First-principles data

We ran DFT-r2SCAN on Co-site Ni in CoSi<sub>2</sub>Ta<sub>2</sub> (space group C2/m) (1 in 6) and found that its substitution energy is -0.22 eV.
When CuNi<sub>3</sub> (space group C2/m) is calculated with DFT-r2SCAN, the volume is 10.7 Å³/atom.
We ran PET-OMat-S+D3(BJ) (machine-learned potential) on S-site P (site 3 of 5) in S<sub>10</sub>Ti<sub>2</sub>Zr<sub>3</sub> (space group P-1) (1 in 20) and found that its substitution energy is 2.53 eV.
When CrHf<sub>2</sub>Si<sub>2</sub> (space group P4/mbm) is calculated with SG4, the density of states within about 0.4 eV of the Fermi level is 0.543 states/eV per atom.
When a neutral Sb vacancy in Al<sub>7</sub>P<sub>4</sub>Sb<sub>3</sub> (space group R3) (42-atom cell) is calculated with DD-r2SCANH (remark: doubtful), the theoretical widest gap near the Fermi level is 0.919 eV.
When the (100) facet of Pd<sub>8</sub>Ta (space group I4/mmm) (12.4 Å film) is calculated with DFT-r2SCAN, the mean distance to the nearest neighbour is 2.695 Å, the distance between the film's outermost nuclei is 10.96 Å and the shortest distance between two atoms is 2.664 Å.
When a neutral Pd vacancy (4-fold site) in Ge<sub>4</sub>Pd<sub>3</sub>RhY<sub>2</sub> (space group P-4m2) (40-atom cell) is calculated with DFT-r2SCAN, the mean outward shift of the defect site's first shell of neighbours is -0.238 Å and the largest shift of a host atom is 0.241 Å.
We ran DFT-PBEsol on a neutral Ni vacancy (4-fold site) in Ni<sub>3</sub>PtSi<sub>4</sub>Zr<sub>2</sub> (space group P-4m2) (40-atom cell, from the pure elements) and found that its formation energy is 1.42 eV.
When Al<sub>3</sub>Fe<sub>2</sub>Si (space group Fd-3m) is calculated with DFT-r2SCAN, the density of states within about 0.4 eV of the Fermi level is 0.536 states/eV per atom.
We ran DFT-r2SCAN on a neutral Ag vacancy in AgAl<sub>2</sub>Ti (space group P4mm) (32-atom cell) and found that its mean outward shift of the defect site's first shell of neighbours is -0.054 Å and its largest shift of a host atom is 0.147 Å.
We ran DFT-r2SCAN on Sn2GeSi (space group P21/m) and found that its shortest distance between two atoms other than H is 2.400 Å.
When the (100) facet of KNaO<sub>5</sub>SmTa (space group P4/nmm) (11.3 Å film) is calculated with DFT-PBEsol, the surface energy is 0.76 J/m2.
When the (100) facet of Ir<sub>5</sub>Rh<sub>4</sub> (space group I4/mmm) (8.1 Å film) is calculated with PET-MAD-S 1.6 (machine-learned potential), the surface energy is 2.60 J/m2.
We ran DFT-PBEsol on MnNi<sub>4</sub>Pd (space group F-43m) and found that its lattice constant a is 6.549 Å.
When In<sub>3</sub>Ni<sub>5</sub>RhSn<sub>3</sub> (space group Pmm2) is calculated with vdW-DF3-opt2, the density of states within about 0.4 eV of the Fermi level is 0.512 states/eV per atom.
When the (11-20) facet of BaO<sub>6</sub>RuV (space group P312) (5.1 Å film) is calculated with CHGNet 0.3.0 (machine-learned potential) (remark: not the ground state), the surface energy is 0.21 J/m2.
We ran HISS on the (101) facet of Pt<sub>5</sub>Rh<sub>4</sub>Zn (space group P4/mmm) (8.1 Å film) and found that its theoretical band gap is 0.00 eV.
We ran DFT-r2SCAN on the (100) surface of SrPdAuSn2 (space group P4/nmm) (7.0 Å film) and found that its work function is 3.81 eV.
We ran SevenNet-0 (machine-learned potential) on La substituting for U in UNi2Ge2 (space group I4/mmm) (1 in 6) and found that its substitution energy is -1.45 eV.
We ran GAM on Mn3Co4Ga (space group I4/mmm) and found that its magnetic moment is 1.87 μB/atom.
We ran MACE-MPA-0 (machine-learned potential) on As<sub>2</sub>S<sub>3</sub>SeSr (space group P1) and found that its bulk modulus is 20 GPa.
When the (100) facet of GaNiV<sub>4</sub> (space group Cmmm) (9.8 Å film) is calculated with DFT-PBEsol, the theoretical band gap is 0.00 eV.
We ran DFT-HSE06 on a neutral Ga antisite on the As site (site 1 of 3) in As<sub>2</sub>Ga<sub>3</sub>Sb (space group P-4m2) (24-atom cell) and found that its theoretical widest gap near the Fermi level is 0.509 eV and its theoretical gap between filled and empty levels is 0.000 eV.
When a neutral Li vacancy (site 6 of 6) in Li<sub>3</sub>O<sub>4</sub>Ta (space group P2/c) (48-atom cell, from the pure elements) is calculated with vdW-DF (remark: doubtful: it includes the strain energy of another functional's geometry), the formation energy is 5.05 eV.